Simulation summary

hybrid DFT (HSE06) run on (0001)-oriented Mg3Zr2 surface (R-3m, rhombohedral), 12.9 Å slab finished: calculated band gap = 0.0 eV
hybrid DFT (HSE06) run on (10-10)-oriented CdZn2S2Se surface (P63mc, hexagonal), 6.8 Å slab finished: calculated band gap = 2.8 eV